Simulation summary

r²SCAN predicts that TiMnIr₆ (space group P-6m2) has an enthalpy of formation of -0.5 eV/atom.
HISS predicts that Sr₄Cu₆AlGa (space group Fmm2) has a calculated band-gap energy of 0.0 eV.
r2SCAN+rVV10 predicts that Hf₂TaZrS₈ (space group P3m1) has an atomic volume of 22 Å3/atom.
r²SCAN gives BaLaFeNbO6 (space group I-4) a lattice parameter along the a axis of 5.657 Å, a lattice constant c of 8.192 Å, a theoretical density of 6.600 g/cm3 and a ⟨d_NN⟩ of 2.131 Å.